Computed values

Compound & Space group & Method & Result \\
\hline
Ni$_{3}$Pt & Pmmm, No. 47 & r2SCAN+SOC & Pt orbital moment for magnetization along the c axis 0.106 μB; orbital moment μ$_{L}$ of Pt for b-axis magnetisation 0.100 μB \\
MnF2 & Pbcn & r2SCAN+SOC & Mn orbital moment for magnetization along the c axis 0.002 μB; orbital moment μ$_{L}$ of Mn for b-axis magnetisation 0.002 μB \\
ScZrMnSi$_{2}$ & C2/m, No. 12 & r2SCAN+SOC & orbital moment μ$_{L}$ of Mn for b-axis magnetisation 0.014 μB; zirconium orbital moment m$_{orb}$ for the [0.49 0 1] spin direction -0.005 μB; manganese orbital moment m$_{orb}$ for the [0.49 0 1] spin direction 0.012 μB \\
Co5Ni6Pt & Cmmm & r2SCAN+SOC & Pt orbital moment for magnetization along the c axis 0.111 μB; orbital moment μ$_{L}$ of Pt for b-axis magnetisation 0.120 μB \\
CrMn$_{3}$Co$_{4}$ & I4/mmm, No. 139 & r2SCAN+SOC & Cr orbital moment for magnetization along the c axis -0.007 μB; orbital moment μ$_{L}$ of Cr for spins parallel to the a axis -0.012 μB; orbital moment μ$_{L}$ of Co for spins parallel to the a axis 0.050 μB \\
TiCoIr$_{2}$ & P4/mmm, No. 123 & r2SCAN+SOC & Co orbital moment for magnetization along the c axis 0.065 μB; orbital moment μ$_{L}$ of Co for spins parallel to the a axis 0.050 μB \\
LaFe$_{5}$Ga$_{7}$ & Imm2, No. 44 & r2SCAN+SOC & La orbital moment for magnetization along the c axis -0.007 μB; orbital moment μ$_{L}$ of La for b-axis magnetisation -0.013 μB \\
La$_{6}$FeAl$_{2}$ & P-62m, No. 189 & r2SCAN+SOC & m$_{orb}$(Fe) for M ∥ [120] 0.041 μB; orbital moment μ$_{L}$ of Fe for spins parallel to the a axis 0.039 μB \\
Ni$_{4}$Rh$_{2}$Pt$_{3}$ & C2/m, No. 12 & r2SCAN+SOC & rhodium orbital moment m$_{orb}$ for the [0.72 0 1] spin direction 0.040 μB; rhodium orbital moment m$_{orb}$ for the [−0.23 0 1] spin direction 0.044 μB \\
FeNi5 & C2/m & r2SCAN+SOC & iron orbital moment m$_{orb}$ for the [0.13 0 1] spin direction 0.054 μB; orbital moment μ$_{L}$ of Fe for b-axis magnetisation 0.050 μB \\
RaMn$_{2}$O(PO$_{4}$)$_{2}$ & C2, No. 5 & r2SCAN+SOC & orbital moment μ$_{L}$ of Mn for b-axis magnetisation -0.014 μB; manganese orbital moment m$_{orb}$ for the [1 0 −0.39] spin direction -0.008 μB \\
NiPt2Au & R-3m & r2SCAN+SOC & Ni orbital moment for magnetization along the c axis 0.042 μB; Pt orbital moment for magnetization along the c axis 0.042 μB; orbital moment μ$_{L}$ of Ni for spins parallel to the a axis -0.001 μB; orbital moment μ$_{L}$ of Pt for spins parallel to the a axis 0.066 μB; orbital moment μ$_{L}$ of Au for spins parallel to the a axis 0.002 μB \\
MnNi6Al & P4/mmm & r2SCAN+SOC & Mn orbital moment for magnetization along the c axis 0.013 μB; orbital moment μ$_{L}$ of Mn for spins parallel to the a axis 0.013 μB \\
CrRh$_{5}$Pt$_{2}$ & I4/mmm, No. 139 & r2SCAN+SOC & Cr orbital moment for magnetization along the c axis 0.019 μB; Pt orbital moment for magnetization along the c axis 0.041 μB; orbital moment μ$_{L}$ of Cr for spins parallel to the a axis 0.011 μB; orbital moment μ$_{L}$ of Pt for spins parallel to the a axis 0.061 μB \\
Mo$_{2}$Fe & I4/mcm, No. 140 & r2SCAN+SOC & orbital moment μ$_{L}$ of Fe for spins parallel to the a axis 0.035 μB \\
Hf1 Pd6 V1 & P63/mmc, #194 & r2SCAN+SOC & V orbital moment for magnetization along the c axis 0.006 μB; orbital moment μ$_{L}$ of V for spins parallel to the a axis -0.002 μB \\
La$_{2}$MnAu$_{3}$Ge$_{4}$ & P-4m2, No. 115 & r2SCAN+SOC & La orbital moment for magnetization along the c axis -0.001 μB; Mn orbital moment for magnetization along the c axis 0.006 μB; orbital moment μ$_{L}$ of La for spins parallel to the a axis -0.004 μB; orbital moment μ$_{L}$ of Mn for spins parallel to the a axis 0.014 μB \\
Fe5IrSi2 & P-4m2 & r2SCAN+SOC & Ir orbital moment for magnetization along the c axis -0.008 μB \\
LaFeAl$_{3}$ & Pm-3m, No. 221 & r2SCAN+SOC & Fe orbital moment for magnetization along the c axis 0.027 μB; orbital moment μ$_{L}$ of Fe for spins parallel to the a axis 0.027 μB \\
TaMnB2 & Pnma & r2SCAN+SOC & Ta orbital moment for magnetization along the c axis -0.025 μB; orbital moment μ$_{L}$ of Mn for spins parallel to the a axis 0.029 μB \\
RhPt$_{4}$ & R-3m, No. 166 & r2SCAN+SOC & Rh orbital moment for magnetization along the c axis 0.071 μB; orbital moment μ$_{L}$ of Rh for spins parallel to the a axis 0.039 μB \\
Cr$_{2}$CoC & Pnma, No. 62 & r2SCAN+SOC & orbital moment μ$_{L}$ of Cr for spins parallel to the a axis -0.002 μB; Cr orbital moment for magnetization along the c axis -0.002 μB \\
MnIr3 & I4/mmm & r2SCAN+SOC & Mn orbital moment for magnetization along the c axis 0.059 μB \\
Na2CrVSe4 & P2/m & r2SCAN+SOC & chromium orbital moment m$_{orb}$ for the [0.38 0 1] spin direction 0.004 μB; vanadium orbital moment m$_{orb}$ for the [0.38 0 1] spin direction -0.044 μB; orbital moment μ$_{L}$ of Cr for b-axis magnetisation -0.001 μB \\
Sc2HfCo & Cmcm & r2SCAN+SOC & orbital moment μ$_{L}$ of Sc for spins parallel to the a axis -0.004 μB; orbital moment μ$_{L}$ of Co for spins parallel to the a axis 0.018 μB; Sc orbital moment for magnetization along the c axis -0.004 μB; Hf orbital moment for magnetization along the c axis -0.008 μB; Co orbital moment for magnetization along the c axis 0.041 μB \\
Y$_{2}$Mn$_{3}$Al & R-3m, No. 166 & r2SCAN+SOC & yttrium orbital moment m$_{orb}$ for the [0.16 0.32 1] spin direction -0.002 μB; manganese orbital moment m$_{orb}$ for the [0.16 0.32 1] spin direction 0.004 μB; yttrium orbital moment m$_{orb}$ for the [0.50 1 −0.04] spin direction -0.004 μB; manganese orbital moment m$_{orb}$ for the [0.50 1 −0.04] spin direction 0.004 μB \\
Sr$_{3}$Ta$_{2}$VO$_{9}$ & P-3m1, No. 164 & r2SCAN+SOC & tantalum orbital moment m$_{orb}$ for the [−0.27 −0.53 1] spin direction -0.003 μB; vanadium orbital moment m$_{orb}$ for the [−0.27 −0.53 1] spin direction -0.034 μB \\
Mn$_{2}$CoSi & I4/mmm, No. 139 & r2SCAN+SOC & orbital moment μ$_{L}$ of Co for spins parallel to the a axis 0.038 μB \\
NiIr & C2/m, No. 12 & r2SCAN+SOC & nickel orbital moment m$_{orb}$ for the [−0.38 0 1] spin direction 0.028 μB; iridium orbital moment m$_{orb}$ for the [−0.38 0 1] spin direction 0.021 μB; orbital moment μ$_{L}$ of Ni for b-axis magnetisation 0.002 μB; orbital moment μ$_{L}$ of Ir for b-axis magnetisation 0.025 μB \\
Ta$_{2}$MnFeIr$_{2}$Zn$_{2}$ & P-4m2, No. 115 & r2SCAN+SOC & Mn orbital moment for magnetization along the c axis 0.015 μB; Fe orbital moment for magnetization along the c axis 0.086 μB; orbital moment μ$_{L}$ of Ta for spins parallel to the a axis 0.016 μB; orbital moment μ$_{L}$ of Mn for spins parallel to the a axis 0.021 μB \\
Fe$_{2}$Al & C2/m, No. 12 & r2SCAN+SOC & aluminum orbital moment m$_{orb}$ for the [1 0 −0.91] spin direction -0.003 μB; aluminum orbital moment m$_{orb}$ for the [0.44 0 1] spin direction -0.001 μB \\
Mn$_{4}$Fe$_{2}$P$_{3}$ & Amm2, No. 38 & r2SCAN+SOC & orbital moment μ$_{L}$ of Fe for spins parallel to the a axis 0.056 μB; Fe orbital moment for magnetization along the c axis 0.056 μB \\